Calculated properties

indium zinc oxide (amorphous, 1 In per 1 Zn), Zn atom (bonded to 4 O; 2.97 Å from the defect) at an O vacancy holding one H (charge -1; as H on metal; the missing O was bonded to 3 In and 1 Zn; nearest metals In at 1.7 Å, In at 2.3 Å, In at 2.5 Å, In at 2.5 Å and Zn at 3.5 Å)
functional: LAK on r2SCAN geometries
remark: such values missed their lab check; a learned potential made the glass; it may ionize in a larger cell; metals trap two of the electrons, and in HSE06 such forms are almost never as stable as charge +1; the sign means little, as η is near 1
quadrupole coupling C_Q of ⁶⁷Zn: 15.7 MHz

low-density amorphous structure of InGaZnO4 at 5.53 grams per cubic centimetre, In atom (bonded to 5 O; 3.99 Å from the defect) at an O vacancy (charge 0; the missing O was bonded to 1 In, 1 Ga and 2 Zn; nearest metals In at 1.9 Å, Zn at 2.0 Å, Zn at 2.2 Å, Ga at 2.3 Å and Zn at 3.6 Å)
functional: LAK on r2SCAN geometries
remark: such values missed their lab check, which had only other elements; a learned potential made the glass
quadrupole coupling C_Q of ¹¹⁵In: 86 MHz

bare Co(0001), surface Co atom (bonded to 9 Co, and to 2 C of the adsorbate; 0.1 Å above the adsorbate-free surface's top heavy atom) beside intact adsorbed aniline, coverage 1.19 per nm²
functional: r2SCAN ΔSCF on r2SCAN+rVV10 geometries
remark: its lab check passed, but had no case like this; about the mean of a spin-split line
core-level Co 2p3/2 binding-energy shift (relative to the substrate's own line): -0.07 eV
initial-state part of the Co 2p3/2 shift (relative to the substrate's own line): -0.10 eV
final-state (screening) part of the Co 2p3/2 shift (relative to the substrate's own line): 0.03 eV

Si/Ti-terminated C54-TiSi2(131) with one Ti atom at 2.8 Å depth replaced by As, shortest axis a, longest axis c, arsenic relaxes out of the lattice site
functional: RPBE on rescaled rev-vdW-DF2 geometries
remark: the same calculation in rev-vdW-DF2 missed its lab check on pure metals; metastable, as a structure with a displaced host atom lies lower
substitution energy (As taken from gaseous AsH3 minus 3/2 H2, Ti returned to solid Ti): 3.52 eV
segregation energy (from the like site 4.6 Å deep, negative if this site is favored): 0.00 eV

Sc solute at the (10-11)[1-210] symmetrical tilt grain boundary in hcp Ru, 1 solute atom per 0.66 nm²
functional: r²SCAN
remark: only its sign was checked against measurements
Rice-Wang change in the work of separation per solute atom (negative if embrittling) (solute at its most stable site on either fracture surface): -1.25 eV
change in the work of separation per area (solute at its most stable site on either fracture surface): -0.30 J/m²

gas-phase reaction ZnCl(hfac) → ZnCl + hfac, hfac: hexafluoroacetylacetonato
functional: CCSD(T)//PBE0-D3(BJ)
remark: not checked against measurements
bond dissociation enthalpy at 298 K: 432.5 kJ/mol

initially bare GaN(10-10), after adsorbing 1.0 HCl per nm², 0.99 nm² cell
functional: r2SCAN+rVV10
number of broken back bonds in the cell: 0.0

180° wall with an (010) wall plane in the polar o-phase (Pca2_1) of Hf0.5Zr0.5O2, with the tetragonal pattern kept and the polar layers in register, cations ordered in planes that alternate along c, at -3% biaxial strain across the polar axis
functional: r²SCAN
remark: not checked against measurements
wall energy: 439.2 mJ/m²
barrier for the whole wall to move one step (with oxygen staying in its cation tetrahedron): 33.1 mJ/m²
change in polarization across the wall (with oxygen staying in its cation tetrahedron): 124.7 μC/cm²

substitutional chlorine impurity (Cl_O) in an amorphous oxide of In and Ga in the atomic ratio 2:1, O site, d(O–Ga) = 1.86, 1.94 Å and d(O–In) = 2.26 Å in the pristine structure, E_F = E_CBM, chemical potentials from ½Cl2 and ½O2
functional: HISS
remark: a learned potential made the glass; not checked against measurements; one site in one model; includes a lasting rearrangement of the glass
formation energy (charge -1): 3.22 eV

sinoite (disilicon dinitride oxide), K-for-Si substitution (KSi)
functional: DD-RSH-CAM
remark: the carriers may be the host's own; a charge may not be stable
highest stable charge: 3 e

symmetric [1-210] tilt GB on the (20-23) plane in hcp Ti
functional: PBEsol
remark: not checked against measurements
work of separation: 3.70 J/m²

Si(100)-(2×1) surface with every surface dimer terminated by one H per atom, etch step H2O2(g) → H2O (near the surface, with no covalent bond to it) + O (on the site's own Si and its neighbour Si), with the surface's Si-Si (the named bond) parted (the first reaction of H2O2 near the Si-Si dimer bond of (*Si)2(*SiH)Si(OH)), 1.18 nm² surface cell
functional: transition-state theory on RPBE//r2SCAN+rVV10
remark: r2SCAN+rVV10 missed its lab check on barriers; another bond may react more easily
log10 of the rate of crossing the barrier in s⁻¹ (from the gas at 1 Torr, per free site, 25 °C): -10.8
log10 of the rate of crossing the barrier in s⁻¹ (from the gas at 1 Torr, per free site, 250 °C): -5.5
log10 of the rate of crossing the barrier in s⁻¹ (from the gas at 1 Torr, per free site, 600 °C): -2.5

Li2PdSb in F-43m
functional: r2SCAN + Boltzmann transport with electron-phonon scattering
remark: this method missed its lab check
phonon-limited resistivity at 295 K: 14.1 μΩ cm
electron mean free path at 295 K, as ρλ over the phonon-limited resistivity: 8.30 nm

process 1/4 Ir4F20 (solid) → IrF5 (gas), molecular solid in P21/c, primitive cell of 2 formula units, assumed to pack like the corresponding rhodium compound
functional: rev-vdW-DF2
remark: this method missed its lab check on differences between like compounds; probably too high, as the crystal has no thermal expansion or disorder; the crystal's vibrations may need more k-points
sublimation entropy at 298 K and 1 bar: 212 J/(mol K)

hexagonal intermetallic ZrCuGa in P6_3/mmc, crystal structure from r2SCAN
functional: r2SCAN + Boltzmann transport with a constant mean free path
remark: this method missed its lab check; the lattice has imaginary phonons at 295 K in one or more functionals
apparent carrier density from the size of the mean Hall coefficient at 295 K: 3.05 ×10²² cm⁻³
Hall mobility at 295 K per nm of mean free path: 1.91 cm²/(V s)

reaction Rh(EtCp)(chd)* → Rh(cyclo[C(CHCH3)CHCHCHCH])(chd)* + H* on Rh(111), chd: 1,3-cyclohexadiene
functional: RPBE//rev-vdW-DF2
remark: the reactant is unbound in this method, so this means little
activation barrier from the adsorbed reactant: 0.55 eV

cubic zinc-blende Al0.67Sc0.33N with 2.08% of the cations substituted by B, no applied stress, one SQS realization with cell contents Al31Sc16BN48
functional: r2SCAN+rVV10
effective coordination number of N: 3.7
mean bond length of N: 1.934 Å

indium zinc oxide (amorphous, 2 In per 1 Zn), O atom (bonded to 2 In and 1 Zn; 3.78 Å from the defect) at an O vacancy (charge 0; the missing O was bonded to 3 In; nearest metals In at 1.6 Å, In at 2.0 Å, In at 2.3 Å, In at 3.6 Å and In at 3.6 Å)
functional: LAK on r2SCAN geometries
remark: such values missed their lab check; a learned potential made the glass; it may ionize in a larger cell
quadrupole coupling C_Q of ¹⁷O: 4.61 MHz

SiH2Cl* → SiHCl* + H* on Ni(111)
functional: RPBE//rev-vdW-DF2
remark: not checked against measurements
reaction energy (each species adsorbed separately): 0.00 eV

gaseous RhCl(CO), name: carbonylchlororhodium
functional: r2SCAN-D4//ωB97X-D3(BJ)
remark: not checked against measurements
anion vertical detachment energy: 2.88 eV

Ga dangling bond backed by two As atoms and one O atom near the Al2O3 interface with the cation-terminated (001) face of In0.5Ga0.5As, 0.5 Å into the In0.5Ga0.5As from interface 2, the lower cation-terminated (001) face of In0.5Ga0.5As against Al2O3, total charge 0, reaction: Ga• + HCl → Ga-Cl + H
functional: r2SCAN + harmonic transition-state theory
remark: one path at one site in one model; the dangling bond's spin starts on another atom; the released atom ends up bonded, not free; the products have a lower arrangement; only H's modes are counted; no tunnelling; not checked against measurements
kinetic isotope effect on the reverse rate, hydrogen over deuterium (at 125 °C): 2.9
kinetic isotope effect on the reverse rate, hydrogen over deuterium (at 400 °C): 2.0

head-to-tail 90° domain boundary parallel to (101) in orthorhombic Zr0.75Hf0.25O2 (space group Pca21), a twin that exchanges a and c, by the operation (c,-b,a), cations ordered with one Hf in each 12-atom cell
functional: HSE06 on r2SCAN+rVV10 geometries
remark: not checked against measurements
wall energy: 563.9 mJ/m²
barrier for the whole wall to move one step (with oxygen staying in its cation tetrahedron): 46.5 mJ/m²

N(CH3)2/RhAl(110), Al/Rh-terminated surface, surface cell area 1.01 nm²
functional: r2SCAN+rVV10//rev-vdW-DF2
remark: not checked against measurements; at best metastable in rev-vdW-DF2; a forced packing, past saturation; may be far too high, as forms that rebuild the surface were set aside
mean formation energy per adsorbate (7.9 per nm², against CH4(g), NH3(g) and H2(g)): 3.32 eV

gas-phase dissociative electron attachment e⁻ + BMeI2 → BMeI + I⁻
functional: CCSD(T)//ωB97X-D3(BJ)
remark: not checked against measurements
thermochemical threshold energy at 0 K: 0.50 eV